{"formula": "hydroxylated (0001) surface of α-Al2O3 at a bridging OH coverage of 15.3 nm⁻²", "case": "band of the O-H stretch of weakly hydrogen-bonded OH bonded to two Al (mixed with the O-H stretch of hydrogen-bonded OH bonded to two Al; one mode per cell) at the reacting site after the step O-H* + SiMe3Cl → O-SiMe3* + HCl, cell area 1.4 nm²", "xc": "r2SCAN+rVV10", "remark": "such values missed their lab check in r2SCAN+rVV10; the product may have lower forms", "harmonic normal-mode frequency [cm^-1]": 3846, "harmonic wavenumber with deuterium substituted for hydrogen [cm^-1]": 2799}